isolated slab with 8 metal-atom layers built from bulk P21/c Hf0.5Zr0.5O2 in the (-101) orientation, alternating Hf and Zr planes, 1 O per surface per 35 Å² cell replaced by 2 Cl each | r2SCAN+rVV10 (remark: not checked against measurements) | ⟨d_bond⟩ in cation layer 1 from the surface (both faces averaged) 2.186 Å | ⟨d_bond⟩ in cation layer 2 from the surface (both faces averaged) 2.134 Å | ⟨d_bond⟩ in cation layer 3 from the surface (both faces averaged) 2.135 Å | ⟨d_bond⟩ in cation layer 4 from the surface (both faces averaged) 2.134 Å
slab model of the antipolar orthorhombic Pbca HfO2 (001) surface (free-standing, 2 cation layers), pristine surface, indexed using lattice parameters 10.0, 5.2 and 5.0 Å | r2SCAN+rVV10 (remark: not checked against measurements; the film left that phase as it relaxed, and what it became depends on the search) | ⟨d_bond⟩ in cation layer 1 from the surface (both faces averaged) 2.022 Å
a free-standing (01-11) film of 6 cation layers cut from hexagonal (P-3m1) La2O3, indexed on a 3.9 × 3.9 × 6.1 Å cell, 2×1 cell, with 3 × (O replaced by NH) on each face per 55 Å² cell | r2SCAN+rVV10 (remark: not checked against measurements) | ⟨d_bond⟩ in cation layer 1 from the surface (both faces averaged) 2.447 Å | ⟨d_bond⟩ in cation layer 2 from the surface (both faces averaged) 2.448 Å | ⟨d_bond⟩ in cation layer 3 from the surface (both faces averaged) 2.448 Å
a free-standing (011) film of 8 cation layers cut from polar orthorhombic (Pca21) ZrO2, polar axis c, at -3% biaxial strain, bare, faces named by its polarization as cut | r2SCAN+rVV10 (remark: not checked against measurements; the film left that phase as it relaxed, and what it became depends on the search) | average bond length in cation layer 1 from the positive polar surface 2.105 Å | average bond length in cation layer 2 from the positive polar surface 2.135 Å | average bond length in cation layer 3 from the positive polar surface 2.121 Å | average bond length in cation layer 4 from the positive polar surface 2.129 Å | average bond length in cation layer 5 from the positive polar surface 2.129 Å | average bond length in cation layer 6 from the positive polar surface 2.121 Å
a free-standing (10-10) film of 6 cation layers cut from wurtzite (P63mc) ZnO, bare | r2SCAN+rVV10 (remark: not checked against measurements) | ⟨d_bond⟩ in cation layer 1 from the surface (both faces averaged) 1.923 Å | ⟨d_bond⟩ in cation layer 2 from the surface (both faces averaged) 1.969 Å | ⟨d_bond⟩ in cation layer 3 from the surface (both faces averaged) 1.969 Å
6-cation-layer rutile (P42/mnm) TiO2(101) slab in vacuum, +2% in-plane biaxial strain, unpassivated | r2SCAN+rVV10 (remark: not checked against measurements) | ⟨d_bond⟩ in cation layer 1 from the surface (both faces averaged) 1.870 Å | ⟨d_bond⟩ in cation layer 2 from the surface (both faces averaged) 1.950 Å | ⟨d_bond⟩ in cation layer 3 from the surface (both faces averaged) 1.954 Å
7-cation-layer α-Ga2O3(01-12) slab (corundum, R-3c) in vacuum, pristine surface, indexed using lattice parameters 5.0, 5.0 and 13.4 Å | r2SCAN+rVV10 (remark: not checked against measurements) | average bond distance in metal layer 1 counting from the face with the higher vacuum energy 1.877 Å | average bond distance in metal layer 2 counting from the face with the higher vacuum energy 1.980 Å | average bond distance in metal layer 3 counting from the face with the higher vacuum energy 1.982 Å | average bond distance in metal layer 4 counting from the face with the higher vacuum energy 1.984 Å | average bond distance in metal layer 5 counting from the face with the higher vacuum energy 1.976 Å | average bond distance in metal layer 6 counting from the face with the higher vacuum energy 1.994 Å